## GeSb2S2Te2 in R3m, rhombohedral, substitutional Cu on the Ge site (CuGe), substituted fraction x = 1/4
rev-vdW-DF2 results
substitutional energy: 0.87 eV

## ordered In0.25Ga0.25Al0.5P0.25As0.75 in Amm2, orthorhombic
PBEsol results
average nearest-neighbor distance around In (CN = 4): 2.570 Å

## Ni6InAs in P4/mmm, Hg substituting for In, 1 in 4
PBEsol results
substitutional energy: 1.07 eV

## ordered InSb0.75As0.25 in P-43m, cubic
MACE-MPA-0 (machine-learned potential) results
Vickers hardness (empirical model): 2.687 GPa
polycrystalline longitudinal sound velocity: 3.513 km/s
shear sound speed (polycrystalline): 1.814 km/s
θD from elastic constants: 185.7 K

## ordered Zr0.5Ti0.5Si2 in Amm2, orthorhombic, neutral vacant Si site (VSi) (site 4 of 4), 30 atoms/cell
PBEsol results
average nearest-neighbor outward relaxation at the defect site: -0.031 Å
maximum host-atom displacement: 0.093 Å

## Si5Ge3 in P1
rVV10 results
calculated electronic band gap: 0.00 eV

## ordered PbSe0.5S0.5(110) surface in P4/mmm, tetragonal, film 6.1 angstroms in thickness
MACE-MPA-0 (machine-learned potential) results
surface energy per unit area: 0.10 J m⁻²

## In3PAsSb(11-20) surface in P3m1, trigonal, film 8.7 angstroms in thickness
PET-OMAD-S (machine-learned potential) results
surface energy per unit area: 0.47 J m⁻²